{"compound": "reaction Al(CH3CH(CH2)CH3)2(acac)* → Al(CH3CH(CH2)CH3)2* + acac* on Al-terminated NiAl(100)", "system": "acac: acetylacetonate", "method": "r2SCAN+rVV10//rev-vdW-DF2", "remark": "the same calculation in rev-vdW-DF2 missed its lab check; only an estimate, as no saddle converged", "barrier height from the adsorbed reactant to the transition state [eV]": 1.19, "ETS − E(gas-phase reactant) [eV]": -2.58}
{"compound": "interstitial hydrogen beneath the stepped Mo(321) surface", "system": "1.8 H nm⁻², minimum-energy site for 2.15 Å ≤ depth ≤ 4.3 Å", "method": "r2SCAN+rVV10 on rescaled rev-vdW-DF2 geometries", "absorption energy per H atom with respect to H2 gas (negative when exothermic) [eV]": 0.51}
{"compound": "gas-phase proton-transfer reaction SiCl3F + HCl → SiCl4 + HF", "method": "PBE0-D3(BJ)//ωB97X-D3(BJ)", "remark": "the same calculation in ωB97M-V missed its lab check on activation energies", "enthalpic barrier at 298 K from infinitely separated reactants along the singlet reaction path [kJ mol⁻¹]": 160.4}
{"compound": "β-Si3N4(0001) with surface densities of 6.0 nm⁻² for NH2 and 6.0 nm⁻² for NH", "system": "band of the Si-N stretch of NH2 bonded to Si (mixed with the motion of the slab's own bonds; 4 modes per cell) at the reacting site before the step N-H* + HfCl4 → N-HfCl3* + HCl, slab model with a cell area of 1.5 nm²", "method": "rev-vdW-DF2", "remark": "not checked against measurements", "integrated IR absorption intensity per cell, polarised along the surface normal [km/mol]": 77}
{"compound": "dissociation of adsorbed CH3CH(CH3)OH into CH3CH(CH3)O* and H* on Ru(0001) bearing 1.3 2,3-dimethyl-1,3-butadiene per nm²", "system": "1.59 nm² cell, dmbd: 2,3-dimethylbutadiene", "method": "harmonic transition-state theory on rev-vdW-DF2", "remark": "this method missed its lab check on clean surfaces' barriers; any barrier to entering the layer is left out; may be too fast, as any rise to the separated fragments isn't counted", "log10 of the reactive uptake coefficient at 300 °C, excluding site blocking by the layer": -0.3}
{"compound": "nitrogen substituting for oxygen near the interface of amorphous Al2O3 on amorphous InGaZn4O7", "system": "at a depth of 0.3 Å in amorphous Al2O3 from interface 1, with 1 Al, 1 Ga and 2 Zn nearest neighbors", "method": "hybrid DFT (HSE06)", "remark": "one site in one model; includes a wider rearrangement of the stack; not converged with the cell's size; this method missed its lab check", "thermodynamic charge-state transition energy (+4/+2) measured from the valence band top of amorphous InGaZn4O7 [eV]": 1.10, "trap depth below the conduction band of amorphous InGaZn4O7, +4/+2 transition [eV]": 1.38, "thermodynamic charge-state transition energy (+4/+2) measured from the valence band top of amorphous Al2O3 [eV]": 0.97, "trap depth below the conduction band of amorphous Al2O3, +4/+2 transition [eV]": 4.47, "thermodynamic charge-state transition energy (+2/+1) measured from the valence band top of amorphous InGaZn4O7 [eV]": 1.25, "trap depth below the conduction band of amorphous InGaZn4O7, +2/+1 transition [eV]": 1.22}
{"compound": "ScI3 adsorbate on the Al3Sc(111) slab with mixed Al–Sc termination and a pre-existing adlayer of 3.4 CH3CH(CH2)CH3 units per nm²", "system": "periodic surface cell of 1.16 square nanometres", "method": "r2SCAN+rVV10//rev-vdW-DF2", "remark": "the same calculation in rev-vdW-DF2 missed its lab check on clean surfaces; the layer rearranges into a higher form than its reference, and a lower one may exist", "energy of adsorption (negative = exothermic) [eV]": -1.35, "change in adsorbate binding energy from the clean surface (positive = weakened, negative = strengthened) [eV]": 2.37}
{"compound": "gaseous SbFCl2", "system": "name: dichlorofluoroantimony", "method": "binary-encounter-Bethe (BEB) theory on G0W0 levels//ωB97X-D3(BJ)", "remark": "not checked against measurements", "peak position of the electron-impact ionization cross section [eV]": 73}